Calculated properties

1. intralayer Ni interstitial in free-standing monolayer 2H-MoS₂: r2SCAN+rVV10 with spin–orbit coupling (remark: the same atoms are lower as another defect; such values missed their lab check) ε(0/1+) − Ev 0.12 eV, Ec − ε(0/1+) 1.61 eV, (+1/0) transition level referenced to vacuum -6.00 eV
2. one N atom replacing one O atom in amorphous In-Zn oxide (In:Zn atomic ratio 1:3), in place of an O atom that was bonded to two Zn (1.92, 2.15 Å) and two In (2.17, 2.43 Å): HSE06 (remark: a learned potential made the glass; not checked against measurements, and a related check on crystals missed; one site in one model; includes a lasting rearrangement of the glass) ε(1-/1+) − Ev 1.32 eV
3. Hf substituting for Mo adjacent to V_Se in free-standing monolayer 2H-MoSe₂: dielectric-dependent range-separated hybrid r2SCAN (remark: such values missed their lab check) ε(2-/1-) − Ev 1.81 eV, Ec − ε(2-/1-) 0.63 eV, (-1/-2) transition level referenced to vacuum -4.18 eV
4. monoclinic hafnium(IV) oxide, substitutional nitrogen on the oxygen site, at the 4e position, surrounded by 3 hafnium and 1 oxygen atoms averaging 2.19 Å away: r2SCAN with HSE06 band edges (remark: an unsure finite-size correction; a charge may not be stable; the host's gap may be too narrow; this method missed its lab check) ε(3+/4+) − Ev 1.03 eV, Ec − ε(3+/4+) 4.65 eV